Simulation summary

ordered BeZnS₁.₅Te₀.₅ (#38), at 4 GPa; r²SCAN; lowest q = 0 optical phonon frequency ν_opt (minus sign if imaginary): 76.10 1/cm; one-third of the trace of the high-frequency dielectric tensor: 5.882; n∞ (orientational average): 2.425
TlRu₂Sc₃ (#123); SG4; lowest q = 0 optical phonon frequency ν_opt (minus sign if imaginary): 67.17 1/cm
AlIn₂NSb₂ (#119); DFT-LDA; lowest q = 0 optical phonon frequency ν_opt (minus sign if imaginary): 33.73 1/cm
SnNbS₂Se₂ (#164), under biaxial strain of +2.4% in the (0001) plane, other dimensions fixed; r²SCAN+D3(BJ); lowest q = 0 optical phonon frequency ν_opt (minus sign if imaginary): 26.37 1/cm
1T-NbTe₂ (#164), +0.75% uniaxial strain parallel to [112̄0]; HSE06+D3(BJ); lowest q = 0 optical phonon frequency ν_opt (minus sign if imaginary): 122.3 1/cm
ordered TiNbSe₀.₅S₀.₅ (#74), sheared by +3.38% between the [010] and [001] axes; r²SCAN+D3(BJ); lowest q = 0 optical phonon frequency ν_opt (minus sign if imaginary): 70.63 1/cm
AsSBr (#11); rVV10; lowest q = 0 optical phonon frequency ν_opt (minus sign if imaginary): 31.78 1/cm
Ba₃SeTe₂ (#71); vdW-DF3-opt2; lowest q = 0 optical phonon frequency ν_opt (minus sign if imaginary): 54.92 1/cm
stannite-type ZnCu₂GeSe₄; r²SCAN; lowest q = 0 optical phonon frequency ν_opt (minus sign if imaginary): 62.81 1/cm
TiNiCuAl (F-43m), -1% biaxial strain in the (001) plane; GGA-PBEsol; lowest q = 0 optical phonon frequency ν_opt (minus sign if imaginary): 133.3 1/cm
Ga₆SbAs₅ (#8); PET-MAD-S 1.6 (machine-learned potential); lowest q = 0 optical phonon frequency ν_opt (minus sign if imaginary): 47.91 1/cm
SnB₂O₃Br₂ (#157); vdW-DF2; lowest q = 0 optical phonon frequency ν_opt (minus sign if imaginary): -116.7 1/cm
Ru₃NbTaW (#99); MACE-MPA-0 (machine-learned potential); lowest q = 0 optical phonon frequency ν_opt (minus sign if imaginary): 50.95 1/cm
BiSbO₃ (#33), -1.5% uniaxial strain parallel to [100]; r²SCAN; lowest q = 0 optical phonon frequency ν_opt (minus sign if imaginary): 33.67 1/cm; one-third of the trace of the high-frequency dielectric tensor: 4.937; n∞ (orientational average): 2.222
CuNaAsO₄ (#82); GGA-PBEsol; lowest q = 0 optical phonon frequency ν_opt (minus sign if imaginary): 105.1 1/cm
RhYS (#216); SevenNet-0 (machine-learned potential); lowest q = 0 optical phonon frequency ν_opt (minus sign if imaginary): -58.20 1/cm
Al₂In₂N₃P (#25); PET-OMAD-S (machine-learned potential); lowest q = 0 optical phonon frequency ν_opt (minus sign if imaginary): 80.91 1/cm
CdInAsS (R3m); AM05; lowest q = 0 optical phonon frequency ν_opt (minus sign if imaginary): 43.29 1/cm
InAuNi₂ (#123); GGA-PBEsol; lowest q = 0 optical phonon frequency ν_opt (minus sign if imaginary): 102.0 1/cm; basal-plane resistivity due to electron-phonon scattering at 300 K: 13.08 μΩ cm; phonon contribution to the c-axis resistivity at 300 K: 8.352 μΩ cm; EPC constant λ: 0.112; average distance an electron travels between collisions at 300 K: 20.18 nm
TiAgKF₆ (#149); r²SCAN; lowest q = 0 optical phonon frequency ν_opt (minus sign if imaginary): -28.71 1/cm; one-third of the trace of the high-frequency dielectric tensor: 2.219; n∞ (orientational average): 1.490; refractive index difference ne − no: -0.102
Ag₂Cu₃Ni (#164); MACE-MPA-0 (machine-learned potential); lowest q = 0 optical phonon frequency ν_opt (minus sign if imaginary): 46.01 1/cm
Heusler GaNi₂Ta; HSE12s; lowest q = 0 optical phonon frequency ν_opt (minus sign if imaginary): 156.9 1/cm
VMgCaI₆ (#149), under biaxial strain of +2% in the (0001) plane, other dimensions fixed; HSE06+D3; lowest q = 0 optical phonon frequency ν_opt (minus sign if imaginary): 45.05 1/cm
VO (#166); GGA-PBEsol; lowest q = 0 optical phonon frequency ν_opt (minus sign if imaginary): 263.6 1/cm
LaIn2AuO6 (P-1); HSE; lowest q = 0 optical phonon frequency ν_opt (minus sign if imaginary): 88.99 1/cm
TaHfSi₂C₄ (#156); MACE-MPA-0 (machine-learned potential); lowest q = 0 optical phonon frequency ν_opt (minus sign if imaginary): 49.24 1/cm
HfZrSnS6 (R3), at 1 GPa; rVV10; lowest q = 0 optical phonon frequency ν_opt (minus sign if imaginary): 41.59 1/cm
Al₂Ni₃Ca (#191), at 8 GPa; DFT-LDA; lowest q = 0 optical phonon frequency ν_opt (minus sign if imaginary): -25.41 1/cm
Li2AgBiBr6 (R3); r²SCAN; lowest q = 0 optical phonon frequency ν_opt (minus sign if imaginary): 39.79 1/cm; one-third of the trace of the high-frequency dielectric tensor: 4.408; n∞ (orientational average): 2.099; refractive index difference ne − no: -0.002
LiTiRuSb (F-43m); GGA-PBEsol; lowest q = 0 optical phonon frequency ν_opt (minus sign if imaginary): 198.1 1/cm; one-third of the trace of the high-frequency dielectric tensor: 20.65; n∞ (orientational average): 4.545; refractive index difference ne − no: 0.000
ZnBa₂O₂Br₂ (#12), keeping the Sr₂ZnO₂Br₂ lattice; r²SCAN; lowest q = 0 optical phonon frequency ν_opt (minus sign if imaginary): 76.51 1/cm; one-third of the trace of the high-frequency dielectric tensor: 3.822; n∞ (orientational average): 1.955
CuAl (#191), +1.2% uniaxial strain parallel to [11̄00]; GGA-PBEsol; lowest q = 0 optical phonon frequency ν_opt (minus sign if imaginary): 74.55 1/cm